Task: estimate the PBE0@PBE result for the (001) face of MgO (10.5 Å thick film).
Answer: electron affinity 0.98 eV
When MgO (Fm-3m) is measured, the electron affinity is 0.85 eV.

Task: estimate the RPBE result for the (0001) face of InCu3O2 [R-3m, #166] (6.5 Å thick film).
Answer: electron affinity 3.58 eV

Q: What does PBE+D3 give for an ultrathin sheet of SnSSe [P3m1, #156] (2-layer)?
A: The electron affinity is 5.72 eV.

Task: estimate the HSE06@PBE result for the (10-10) face of InGaS3 [R32, #155] (3.7 Å thick film).
Answer: electron affinity 4.12 eV

Q: What does PBE+D3(BJ) give for an ultrathin sheet of ordered Zr0.5Ti0.5Se0.5S2.5 [Pm, #6] (1-layer-thick film) (remark: doubtful)?
A: The electron affinity is 5.16 eV.

Task: estimate the DFT-PBE result for a (11-20) film of InGaNAs (about 8 Å thick (on the ordered crystal's own axes), with Sb for the outermost As).
Answer: electron affinity 4.42 eV

Q: What does DFT-r2SCAN give for the (010) surface of Sb4Se3Te3 [C2/m] (4.1 Å film)?
A: The electron affinity is 3.64 eV.

Q: What does DFT-PBEsol give for the (11-20) face of ordered CdSe0.5Te0.5 [P3m1, #156] (8.9 Å thick film)?
A: The electron affinity is 4.07 eV.

Q: What does vdW-DF-C09 give for an ultrathin sheet of Hf2ZrS3Se3 [Cm, #8] (2-layer) (remark: doubtful)?
A: The electron affinity is 5.18 eV.

Q: What does DFT-PBEsol give for the (110) face of cubic double perovskite Ba2YTaO6 (8.9 Å thick film)?
A: The electron affinity is 3.00 eV.

Q: What does DFT (LDA) give for the (010) face of TiSiO4 [Cmmm, #65] (9.4 Å thick film)?
A: The electron affinity is 7.07 eV.

Task: estimate the PBE+D3(BJ) result for an ultrathin sheet of Sb2Te3 [R-3m, #166] (3-layer).
Answer: electron affinity 4.29 eV

Q: What does HSE06@PBE give for the (11-20) face of CuPt-ordered Al0.5Ga0.5As [R3m, #160] (4.0 Å thick film)?
A: The electron affinity is 3.43 eV.

Q: What does DFT (LDA) give for the (111) face of vacancy-ordered double perovskite Cs2SnCl6 (6.2 Å thick film)?
A: The electron affinity is 4.40 eV.

Q: What does DFT-PBEsol give for the (001) face of scheelite CaWO4 (5.8 Å thick film)?
A: The electron affinity is 3.24 eV.

Task: estimate the DFT-PBE result for the (110) face of ordered Sc0.5Al0.5N [P4/mmm, #123] (6.4 Å thick film).
Answer: electron affinity 2.31 eV